Computed values

Sc<sub>3</sub>IrPd<sub>2</sub>Al<sub>3</sub> (P-62m, hexagonal); DFT (r2SCAN); resistivity times mean free path along worst axis 30.5 ×10⁻¹⁶ Ω m²